Simulation summary

[r²SCAN+rVV10] ZnHfB4C16N16 [P-3m1, no. 164]: formation energy per atom = 0.16 eV/atom
[r2SCAN] Ta5Mo [P4/mmm, no. 123], (001) surface plane: surface energy = 2.75 J/m²
[r²SCAN+rVV10] Cu2ZnSiTe2S2 [C2, no. 5]: theoretical density = 5.19 g cm⁻³, E_coh = 3.64 eV/atom
[HSE06] NaCa8SmTi10Si10O50 [P1, no. 1] (remark: 4f levels left out): calculated band gap = 4.69 eV
[r²SCANh] Ga2VO4 [Imma, no. 74]: formation energy per atom = -2.24 eV/atom
[r2SCAN] La27Pt17Ge [P1, no. 1]: formation energy per atom = -1.03 eV/atom
[the study of a defect (r²SCAN, against HSE06's band edges, with one trapped carrier's self-interaction removed)] magnesium orthogermanate (Mg2GeO4) [Pnma, no. 62], magnesium vacancy: ΔEf of the defect at midgap under optimal growth conditions for its formation = 2.83 eV
[r2SCAN] ilmenite-type ZnTiO3 [R-3]: theoretical density = 5.20 g cm⁻³, energy relative to competing phases = 9 meV/atom, E_coh = 5.59 eV/atom [experimental value: density = 5.16 g/cm³]
[r²SCAN+rVV10] KPb3Te4 [Cmmm], (241) surface: surface energy = 0.29 J/m²
[r²SCAN+U] ZnNi15Si8O32 [C2/m, no. 12]: G-modulus = 108 GPa, Young's modulus (Y) = 280 GPa
[r2SCAN] VCr3Ga2C2 [P3m1, no. 156]: theoretical density = 6.70 g cm⁻³, energy relative to competing phases = 24 meV/atom, E_coh = 4.72 eV/atom, Fermi-level density of states = 0.58 per eV per atom
[r²SCAN+rVV10] TiTeS [P-3m1]: net magnetization = 0.00 μB/atom
[PBEsol] Ba2Pd9Sb3 [C2/c], (11-1) surface: surface energy = 0.95 J/m²
[r²SCAN+rVV10] BaAg2GeS4 [I-42m, no. 121], (100) surface plane: surface energy = 0.50 J/m²
[r2SCAN] Ti3VMo [P21/m], (100) surface: work function = 3.48 eV
[r²SCAN+rVV10] C6N4S2Cl2 [P21/c, no. 14]: net magnetization = 0.00 μB/atom
[r2SCAN] MgCdGe2As4 [I-4, no. 82]: mean atomic volume = 24.9 Å3/atom
[r²SCAN+rVV10] NaGdBr4 [P2/c, no. 13]: mean atomic volume = 31.9 Å3/atom
[r2SCAN] Rh16W7SbO48 [Fmmm, no. 69], non-spin-polarized: calculated band gap = 0.00 eV
[r2SCAN] La2Mn2O3Se2 [I4/mmm, no. 139], neutral oxygen vacancy, O-rich conditions: E_form = 5.02 eV
[r²SCAN+rVV10] ScTaC [Pmmn, no. 59]: bulk modulus K = 140 GPa
[r²SCAN+U] Co3Ga4(PO4)6 [P-1, no. 2]: formation energy per atom = -2.27 eV/atom
[r²SCAN+U] Sr2Cr2F10·H2O [Cmce, no. 64], (001) surface plane: surface energy = 0.61 J/m²
[r²SCAN+rVV10] Sc2GeS [I41/amd, no. 141]: mean atomic volume = 19.2 Å3/atom